Calculated properties

At the r2SCAN level, Ba3Ca4Ag4 (space group Immm, orthorhombic) shows a stiffness coefficient c44 of 7.0 GPa, a stiffness coefficient c55 of 9.8 GPa and a stiffness coefficient c66 of 13.9 GPa.
According to r2SCAN, Sr2Zn4AlSi3 (space group P-4m2) has a stiffness coefficient c11 of 119 GPa, a stiffness coefficient c12 of 45.2 GPa, a stiffness coefficient c13 of 38.2 GPa, a stiffness coefficient c33 of 144 GPa, a stiffness coefficient c44 of 43.4 GPa and a stiffness coefficient c66 of 46.8 GPa.